r²SCAN+U+rVV10 gives CoO3Sb (space group Pbcm, no. 57) a net spin moment of 0.0 μB/atom. r²SCAN+rVV10 gives O6SiSnZr (space group Pna2_1, no. 33) a net spin moment of 0.0 μB/atom. r²SCAN+rVV10 gives sodium mercury indium antimonide (NaHgIn3Sb4) (space group P-43m, no. 215) a net spin moment of 0.0 μB/atom. DFT-r2SCAN predicts that the Fe-Co compound Fe11Co5 (space group Pm-3m, no. 221) has a net spin moment of 2.4 μB/atom. DFT-r2SCAN predicts that In6Si2O7 (space group P-3) has a net spin moment of 0.0 μB/atom. DFT-r2SCAN predicts that molybdenum boride (Mo4B) (space group P4/nbm, no. 125) has a net spin moment of 0.0 μB/atom. r²SCANh predicts that FePO4 (space group I-4) has a net spin moment of 0.0 μB/atom. DFT-r2SCAN predicts that PSV6 (space group Pm-3, no. 200) has a net spin moment of 0.0 μB/atom. r²SCAN+rVV10 gives YTaF8 (space group P21) a net spin moment of 0.0 μB/atom. DFT-r2SCAN gives calcium manganese carbide (CaMn4C3) (space group P4/mmm, no. 123) (remark: the magnetic order is undecided) a net spin moment of 1.0 μB/atom. r²SCANh gives lanthanum yttrium oxide (La4Y2O9) (space group C2/m, no. 12) a net spin moment of 0.0 μB/atom. DFT-r2SCAN gives Ba2MgS2Te (space group Pnma, no. 62) a net spin moment of 0.0 μB/atom. DFT-r2SCAN gives SrRu2Si (space group Pnma) a net spin moment of 0.0 μB/atom. r²SCAN+rVV10 gives lithium mercury iron telluride (LiHg2FeTe4) (space group I-42m, no. 121) a net spin moment of 0.0 μB/atom. r²SCAN+U gives Ni7(TeO3)6Cl2 (space group R-3) a net spin moment of 0.0 μB/atom. DFT-r2SCAN predicts that Ga2H4K3MnO10 (space group P1, no. 1) has a net spin moment of 0.0 μB/atom. DFT-r2SCAN predicts that titanium vanadium nitride (Ti2VN3) (space group P2/c, no. 13) has a net spin moment of 0.0 μB/atom. DFT-r2SCAN gives magnesium oxide (Mg3O2) (space group Immm, no. 71) a net spin moment of 0.0 μB/atom. r²SCAN+rVV10 predicts that barium yttrium bismuth oxide (Ba2YBiO6) (space group R-3, no. 148) has a net spin moment of 0.0 μB/atom. DFT-r2SCAN gives bismuth copper oxide (BiCuO3) (space group R3c, no. 161) a net spin moment of 0.0 μB/atom. DFT-r2SCAN gives SrNbVO6 (space group Pnc2) a net spin moment of 0.0 μB/atom. r²SCAN+rVV10 gives HfZrSnO6 (space group P-1) a net spin moment of 0.0 μB/atom. DFT-HSE06 gives lead titanium rhenium oxide (Pb2TiReO6) (space group C2/m, no. 12) a net spin moment of 0.0 μB/atom. DFT (LDA) gives lithium iron nitride (LiFeN) (space group Pmn2_1, no. 31) a net spin moment of 0.0 μB/atom.